First-principles data

With LAK, we obtain for CsKBr2 (P4/mmm) (remark: doubtful: it includes the strain energy of another functional's geometry) an energy of mixing ΔE_mix (reference states: KBr and CsBr, both in space group Fm-3m) of 50.13 meV atom⁻¹.